Calculated properties

the oxygen-vacancy–nitrogen complex near the interface of Al<sub>2</sub>O<sub>3</sub>-capped In<sub>0.5</sub>Ga<sub>0.5</sub>As(110) (distance to interface 1: 0.3 Å, in the a-Al<sub>2</sub>O<sub>3</sub> that adjoins the (110)-oriented top surface of In<sub>0.5</sub>Ga<sub>0.5</sub>As there) was studied in hybrid DFT (HSE06) (remark: one site in one model; one charge is only metastable; includes a wider rearrangement of the stack; this method missed its lab check), where its ε(+2/+1) − E<sub>VBM</sub>, In<sub>0.5</sub>Ga<sub>0.5</sub>As equals -1.16 eV and its ε(+1/0) − E<sub>VBM</sub>, In<sub>0.5</sub>Ga<sub>0.5</sub>As equals -0.11 eV.